{"formula": "amorphous HfO₂ surface with an OH density of 6.7 nm⁻²", "case": "reaction O-H* + Hf(NMe2)4 → O-Hf(NMe2)3* + HNMe2 (Hf(NMe2)4 = tetrakis(dimethylamido)hafnium) at a full inhibitor layer of octylphosphonic acid (bound by OctPO3H2 + OH* → PC8H17O3* + H* + H2O; 5.0 per nm²), less one molecule per cell,, simulation cell cross-section 1.19 nm²", "xc": "HSE06-D3(BJ)//r²SCAN+rVV10", "remark": "not checked against measurements; from a constrained structure, not a true saddle; one patch of a glass that a learned potential made; the reference layer relaxed to a lower form", "transition-state level, with the zero of energy at the separated reactants [eV]": 4.93, "activation barrier relative to the adsorbed state [eV]": 5.68, "shift of the transition-state energy by the inhibitor, inhibited less uninhibited surface, each at its best site [eV]": 6.98}
{"formula": "amorphous SiO₂ surface with an OH density of 4.1 nm⁻²", "case": "reaction O-H* + Ta(NtBu)(NMe2)3 → O-Ta(NHtBu)(NMe2)3* (Ta(NtBu)(NMe2)3 = (tert-butylimido)tris(dimethylamido)tantalum) at a full inhibitor layer of (dimethylamino)trimethylsilane (bound by SiMe3(NMe2) + H* → SiC3H9* + C2H7N; 2.8 per nm²), less one molecule per cell,, simulation cell cross-section 1.45 nm²", "xc": "optB88-vdW//r²SCAN+rVV10", "remark": "not checked against measurements; one patch of a glass that a learned potential made; the slab has a lower form", "final-state energy with products adsorbed, relative to reactants at infinite separation [eV]": -1.53}
{"formula": "clean ruthenium (0001) surface", "case": "reaction C6H5S* + H2O → PhSH + OH* at a full inhibitor layer of benzenethiol (bound by PhSH → C6H5S* + ½ H2; 1.9 per nm²), surface cell area 1.57 nm², p = 10 Pa", "xc": "transition-state theory on optB88-vdW//r²SCAN+rVV10", "remark": "r2SCAN+rVV10 missed its lab check on layers' densities and losses", "Arrhenius activation energy referenced to the adsorbed state at 250 °C [eV]": 0.87, "base-10 logarithm of the unimolecular rate constant from the adsorbed state in s⁻¹ at 250 °C": 2.4, "log10 of the reverse rate constant in s⁻¹ at 250 °C": 12.6, "E_a for desorption of the gaseous product (Arrhenius, 250 °C) [eV]": 2.56, "log10(k_des/s⁻¹) of the gaseous product at 250 °C": -5.2, "decadic logarithm of the reaction probability per incident molecule at 250 °C": -27.3}
{"formula": "clean copper (111) surface", "case": "reaction Ru(EtCp)2 → C14H17Ru* + H* (by C-H scission; Ru(EtCp)2 = bis(ethylcyclopentadienyl)ruthenium) at a full inhibitor layer of (dimethylamino)dimethyl(octyl)silane (bound by SiMe2(nOct)(NMe2) → SiC12H28N* + ½ H2; 1.3 per nm²), simulation cell cross-section 1.48 nm²", "xc": "r²SCAN+rVV10", "remark": "an unconfirmed saddle; the inhibitors move aside, over an unknown barrier", "partial charge of the reacting C atom at the transition state from Bader analysis [e]": -0.31, "partial charge of the reacting H atom at the transition state from Bader analysis [e]": -0.10}
{"formula": "clean (100) surface of TiN", "case": "reaction C4H10N* → C4H8 + NH2* at a full inhibitor layer of butylamine (bound by BuNH2 → C4H10N* + ½ H2; 5.6 per nm²), simulation cell cross-section 1.78 nm²", "xc": "RPBE//r²SCAN+rVV10", "remark": "r2SCAN+rVV10 missed its lab check on layers' densities and losses", "E_a [eV]": 2.47, "ΔE_r (products adsorbed on the surface) [eV]": 0.00, "reaction energy to the separated products [eV]": -0.44, "byproduct desorption energy, E_des [eV]": -0.44}
{"formula": "clean tungsten (110) surface", "case": "reaction MoF6 → MoF5* + F* at a full inhibitor layer of butanethiol (bound by BuSH → C4H9S* + ½ H2; 6.1 per nm²), surface cell area 1.48 nm², p = 10 Pa", "xc": "transition-state theory on optB88-vdW//r²SCAN+rVV10", "remark": "not checked against measurements; each molecule is taken to wait as the bound ion; from a constrained structure, not a true saddle; other bonds change too; the adsorbed precursor is ionized, so this holds only at about one per cell; the inhibitors move aside, over an unknown barrier; the top may be a constrained point on the way into the layer; with estimated vibrations", "Arrhenius activation energy referenced to the adsorbed state at 400 °C [eV]": 2.21, "base-10 logarithm of the unimolecular rate constant from the adsorbed state in s⁻¹ at 400 °C": -4.4}
{"formula": "clean molybdenum (110) surface", "case": "reaction MoO2Cl2 → MoO2Cl2* (between the inhibitors) at a full inhibitor layer of CF3C2H4SH (bound by CF3C2H4SH → C3H4SF3* + ½ H2; 5.9 per nm²), surface cell area 1.54 nm², p = 10 Pa", "xc": "transition-state theory on optB88-vdW//r²SCAN+rVV10", "remark": "not checked against measurements; from a constrained structure, not a true saddle; its electronic state is in doubt; the inhibitors move aside, over an unknown barrier; the top may be a constrained point on the way into the layer; with estimated vibrations", "base-10 logarithm of the unimolecular rate constant from the adsorbed state in s⁻¹ at 400 °C": -13.1}
{"formula": "uncovered cubic TaN(100) in a distorted form", "case": "reaction SiMe3(NMe2) → C5H14NSi* + H* (by C-H scission, on the surface's metal atoms; SiMe3(NMe2) = (dimethylamino)trimethylsilane), simulation cell cross-section 1.54 nm²", "xc": "r²SCAN+rVV10", "remark": "a structure isn't fully relaxed; the ideal slab's distortion is peculiar to this cell", "partial charge of the reacting Ta atom at the transition state from Bader analysis [e]": 1.82, "partial charge of the reacting C atom at the transition state from Bader analysis [e]": -1.07, "partial charge of the reacting H atom at the transition state from Bader analysis [e]": -0.12}